First-principles data

[r2SCAN+rVV10] MgHgSe2 in P3m1: average net Bader charge per Mg atom = 1.67 e, average net Bader charge per Hg atom = 0.44 e, average net Bader charge per Se atom = -1.06 e
[r²SCAN] CaLaAgSn in F-43m: average net Bader charge per Ca atom = 1.35 e, average net Bader charge per La atom = 1.36 e, average net Bader charge per Ag atom = -1.03 e, average net Bader charge per Sn atom = -1.68 e
[r²SCAN] Ti5Rh6Ga in Immm: average net Bader charge per Ti atom = 1.44 e, average net Bader charge per Rh atom = -1.26 e, average net Bader charge per Ga atom = 0.38 e
[r²SCAN] orthorhombic PdSn: average net Bader charge per Pd atom = -0.59 e, average net Bader charge per Sn atom = 0.59 e